{"compound": "ceria (CeO2)", "space_group": "Fm-3m", "system": "Be on Ce's site", "method": "HSE06", "remark": "r2SCAN misplaces the host's 4f levels; the host's gap may be too narrow", "transition level (+2/-2) above Ev [eV]": 1.83, "transition level (+2/-2) below Ec [eV]": 1.80}